Computed values

wurtzite Al0.67Sc0.33N with Zn on 2.08% of the cation sites and Ti on 2.08% of the cation sites, stress-free, one quasi-random Al30Sc16TiZnN48 cell, lowest unconstrained path found for polarization reversal in 48 formula units
functional: HSE06 on r2SCAN+rVV10 geometries
calculated band gap (at the transition state): 2.71 eV

low-cristobalite SiO2(101) covered with OCH3 at an areal density of 4.9 nm⁻², In atom (in C2H6In; bonded to 2 C, and to O of the surface) of reacted InMe3 (split into C2H6In (on O) and C2H6 (with CH3 from the slab, with no bond to the surface)), θ = 0.61 nm⁻²
functional: PBEsol ΔSCF on r2SCAN+rVV10 geometries
remark: its lab check passed, but had no case like this; its calibration, in a metal, may not carry over; other products may be lower
core-level In 3d5/2 binding energy (from the vacuum level of the adsorbate-free surface, calibrated to one measured line): 449.52 eV

bare Si(111) reconstructed 2×2 with adatoms and rest atoms, C atom (bonded to O and 2 C, and to Si of the surface) of intact adsorbed acetylacetone (enol), θ = 0.65 nm⁻²
functional: HSE06 ΔSCF on r2SCAN+rVV10 geometries
remark: not checked against measurements; the real surface's full reconstruction is left out; at best metastable, as a reacted form is lower
core-level C 1s binding-energy shift (relative to C bonded to O and 2 C in gaseous Hacac, 1.25, 1.43 and 1.50 Å from its heavy neighbours): -2.44 eV

(V_O + 2H) defect near the interface of SiO2 with the GaN(1-100) substrate, distance from interface 1 into the amorphous SiO2: 0.7 Å
functional: HISS
remark: one site in one model; one charge is only metastable; the passivant doesn't stay bonded at the defect; includes a wider rearrangement of the stack; the same calculation in HSE06 missed its lab check
transition level above valence band of GaN (+3/+2): -1.25 eV